DFT results

| Formula | Space group | System | Functional | Remark | Result |
|---|---|---|---|---|---|
| EtCOOH adsorbed on bare TiN(100) | - | coverage 0.86 × 10¹⁴ cm⁻², molecular state | r2SCAN+rVV10 | at best metastable, as a reacted form is lower in r2SCAN+rVV10 | shortest bond from adsorbate O to surface Ti 2.17 Å; shortest H-bond distance r(H···N), adsorbate O-H donor 1.57 Å; largest change in O-H bond length on adsorption 0.086 Å; largest change in C-O bond length on adsorption -0.048 Å |
| AlRu | Pm3̄m, no. 221 | (110) facet | rev-vdW-DF2 | not checked against measurements | electron work function 4.92 eV |
| BF₃(ads) on bare α-phase Al₂O₃(0001) | - | coverage 0.73 × 10¹⁴ cm⁻², molecular state | ωB97M-V//r2SCAN+rVV10 | not checked against measurements; partly dissociated, with a bond stretched by over 18% | adsorption energy, negative when adsorption is favourable -1.74 eV |
| gaseous MoOCl2 | - | name: dichlorooxomolybdenum | r2SCAN-D4//ωB97X-D3(BJ) | the singlet is spin-contaminated, so the true gap is probably about twice this | S–T gap E_singlet − E_triplet (without ZPVE) 0.18 eV |
| Cr single atom on a free-standing 1H-WS₂ monolayer with a single O-for-S substitution in the top S layer | - | - | RPBE on r2SCAN+rVV10 geometries | not checked against measurements; the path crosses beside the opening; assumes that the spin changes freely | penetration barrier from above, relative to the landing site 3.19 eV; energy barrier for penetration through the sheet from below, measured from the landing site 3.20 eV |
| free-standing 2H-WSe₂ monolayer with Al at the Se site | - | - | rev-vdW-DF2 | such values missed their lab check | transition level ε(+/0) measured from the VBM 0.17 eV; donor ionization energy (+/0) 1.43 eV; ε(+1/0) − E_vac -5.15 eV; acceptor ionization energy (0/-) 0.76 eV; transition level ε(0/-) measured down from the CBM 0.83 eV; ε(0/-1) − E_vac -4.55 eV |
| InGaZnO₄ (amorphous, low density, 4.75 g/cm³) | - | O atom (bonded to 3 In and 1 Zn; 3.87 Å from the defect) at an O vacancy (charge 0; the missing O was bonded to 2 In and 1 Ga; nearest metals Ga at 1.4 Å, In at 1.7 Å, In at 2.3 Å, Ga at 3.3 Å and Zn at 3.8 Å) | r2SCAN | not checked against measurements; a learned potential made the glass; with the core hole its sign may differ | initial-state O 1s core-level binding energy shift relative to the O average in the defect-free film -0.08 eV; initial-state chemical shift of the O 1s XPS binding energy from the same atom's defect-free value -0.08 eV |
| β-Si₃N₄(0001) surface terminated with 6.0 NH₂ and 6.0 NH per nm² | - | band of the N-H stretch of hydrogen-bonded NH2 bonded to two Si (the lower in wavenumber of 2 such; one mode per cell) at the reacting site before the step N-MoCl4* + NH3 → N-MoCl3(NH2)* + HCl (earlier: MoCl5 binds at N-H and loses Cl as HCl; one surface proton had also moved), computational cell 1.5 nm² in area | PBEsol | such values missed their lab check in r2SCAN+rVV10 | harmonic vibrational wavenumber ν̃ 2533 cm^-1 |